Simulation summary

NiPdGeSi [P2_1/m, monoclinic], (001) slab, slab thickness = 12.0 Å | r²SCAN+rVV10 | DOS within ~0.2 eV of EF 0.360 states/eV per atom
Cd3Ca, (111) surface slab, film thickness ~13 Å | DFT (PBEsol) (remark: doubtful) | DOS within ~0.2 eV of EF 0.519 states/eV per atom
PbMg [R-3m, rhombohedral], (11-20) slab, slab thickness = 8.9 Å | DFT (PBE) | DOS within ~0.2 eV of EF 0.529 states/eV per atom
C54-TiSi2, (001) slab, slab thickness = 12.7 Å | DFT (PBEsol) | DOS within ~0.2 eV of EF 0.562 states/eV per atom
half-Heusler MnNiSb [F-43m, cubic], (110) slab, slab thickness = 4.2 Å | DFT (PBEsol) | DOS within ~0.2 eV of EF 0.679 states/eV per atom | maximum atom-resolved spin moment 4.058 μ_B
Ca2N [R-3m, rhombohedral] | PBE+D3(BJ) | DOS within ~0.2 eV of EF 0.307 states/eV per atom | average Fermi velocity 4.535 10⁵ m/s
SnCuAg2 [P2_1/m, monoclinic], (010) slab, slab thickness = 9.1 Å | r2SCAN meta-GGA (remark: doubtful: the k-mesh, or the interpolation on it, may be too coarse) | DOS within ~0.2 eV of EF 0.275 states/eV per atom
LaRu2Si2 [I4/mmm] | BLYP | DOS within ~0.2 eV of EF 0.426 states/eV per atom
Ga2Li3 [R-3m, rhombohedral], (10-11) slab, slab thickness = 10.9 Å | r²SCAN+D3(BJ) | DOS within ~0.2 eV of EF 0.248 states/eV per atom
CrNb4N5 [I4/mmm, tetragonal], (001) slab, slab thickness = 11.0 Å | r2SCAN meta-GGA (remark: not the ground state) | DOS within ~0.2 eV of EF 0.404 states/eV per atom | electron spin polarization in an energy window around EF 15.77 % | maximum atom-resolved spin moment 2.537 μ_B
L12 FePd3, (111) slab, slab thickness = 6.6 Å | DFT (PBE) (remark: doubtful) | DOS within ~0.2 eV of EF 0.949 states/eV per atom | electron spin polarization in an energy window around EF -33.48 %
rock-salt TiC [Fm-3m], (110) surface, 9.2 Å film | DFT (PBE) | DOS within ~0.2 eV of EF 0.373 states/eV per atom
L21 AlCo2Cr, (110) slab, slab thickness = 8.0 Å | WC (remark: doubtful) | DOS within ~0.2 eV of EF 1.143 states/eV per atom | electron spin polarization in an energy window around EF 53.06 % | maximum atom-resolved spin moment 2.271 μ_B
SrAl4 [I4/mmm], (100) surface, 11.0 Å film | r2SCAN meta-GGA | DOS within ~0.2 eV of EF 0.334 states/eV per atom
W, (110) slab, slab thickness = 8.9 Å | WC | DOS within ~0.2 eV of EF 0.716 states/eV per atom
In, (111) film, about 9 Å thick | DFT (PBE) (remark: doubtful) | DOS within ~0.2 eV of EF 0.376 states/eV per atom
HfTi3CN3 [R3m, rhombohedral], (11-20) slab, slab thickness = 6.2 Å | DFT (PBE) | DOS within ~0.2 eV of EF 0.530 states/eV per atom
MoNbAs2 [P-3m1], (10-10) surface, 11.5 Å film | RPBE | DOS within ~0.2 eV of EF 0.555 states/eV per atom
HfZr [P-6m2], (11-20) surface, 12.9 Å film | DFT-LDA (remark: doubtful) | DOS within ~0.2 eV of EF 0.954 states/eV per atom
Fe2KAs2 [I4/mmm, tetragonal] | DFT (PBE) | DOS within ~0.2 eV of EF 0.826 states/eV per atom | electron spin polarization in an energy window around EF -65.51 % | maximum atom-resolved spin moment 0.915 μ_B
Cr2Nb2CN [P4mm, tetragonal], (110) slab, slab thickness = 8.5 Å | RPBE (remark: doubtful) | DOS within ~0.2 eV of EF 0.615 states/eV per atom
SnHfSe2Te2 [Pm, monoclinic], 2D sheet, number of layers: 1 | DFT-LDA | DOS within ~0.2 eV of EF 0.206 states/eV per atom
GeBi2Se2Te2 [R-3m, rhombohedral] | DFT (PBEsol) (remark: doubtful) | DOS within ~0.2 eV of EF 0.146 states/eV per atom
PdAl, (001) film, about 7 Å thick, with Pt for the outermost Al | DFT (PBEsol) | DOS within ~0.2 eV of EF 0.431 states/eV per atom